Simulation summary

La2O2ClI [P4mm] | GGA-PBEsol | formation energy per atom -3.1 eV atom⁻¹